formula & space group & method & remark & mixing enthalpy with respect to Ama2 RbKAuSb and Ama2 CsKAuSb [meV per atom] \\
\hline
monoclinic CsRbK2Au2Sb2 & No. 6 & TPSS & doubtful: it includes the strain energy of another functional's geometry & 0.911 \\